At the ωB97X-D3(BJ) level, the product complex of the gas-phase protolysis Pt(CH3)3Cp + HI → Pt(CH3)3I + CpH (singlet state) shows a r(H–C) for the bond made in the reaction of 1.10 Å and a Mayer bond order of the H–C bond formed in the reaction of 0.92.
At the ωB97X-D3(BJ) level, the reactant adduct in the vapor-phase protolysis step In(CH3)3 + H2O2 → In(CH3)2(OOH) + CH4 (singlet state) shows a r(H–C) for the bond made in the reaction of 2.22 Å and a Mayer bond order of the H–C bond formed in the reaction of 0.06.